{"formula": "pristine molybdenum (110) substrate", "case": "Se atom (bonded to 2 H, and to 2 Mo of the surface) of intact adsorbed H2Se, coverage 0.89 per nm²", "xc": "r2SCAN ΔSCF on r2SCAN+rVV10 geometries", "remark": "its lab check passed, but had no case like this; its calibration, in a metal, may not carry over; at best metastable, as a reacted form is lower", "BE(Se 3d5/2) relative to the Fermi edge with single-line experimental calibration [eV]": 56.24}